Calculated properties

O-site F dopant in a-InGaZnO₄, mean over 3 sites with 1 In + 2 Ga + 1 Zn around the replaced O by hybrid DFT (HSE06) (remark: a learned potential made the glass; not checked against measurements; some sites trap no further electrons; some of its traps are shallow in r2SCAN, and may ionise in a larger cell) → transition level ε(+/-) measured down from the CBM -0.81 eV